- LuCuP$_2$Se$_6$ (space group #163): r2SCAN+rVV10 density 5.37 g/cm³, energy above competing phases 5 meV/atom, cohesive energy 3.82 eV/atom
- BaNi$_6$Sb$_2$ (space group #63): r2SCAN meta-GGA density 7.89 g/cm³, energy above competing phases 222 meV/atom, cohesive energy 4.01 eV/atom, states at Fermi level 0.82 per eV per atom